DFT-r2SCAN run on sulvanite Cu3VS4 in P-43m (remark: signs depend on the cell's orientation) finished: ionic Pockels coefficient r41 = -0.17 pm/V
DFT-r2SCAN run on ScAsO3 in R3m (remark: signs depend on the cell's orientation) finished: ionic Pockels coefficient r33 = -3.96 pm/V, ionic Pockels coefficient r22 = -3.52 pm/V, ionic Pockels coefficient r13 = 0.54 pm/V, ionic Pockels coefficient r51 = 0.43 pm/V